DFT results

Within vdW-DF-cx, BSe (boron monoselenide) (P-3m1, #164) is found to have a mass density of 4.56 g/cc and a ΔE vs. competing phases of 16 meV/atom.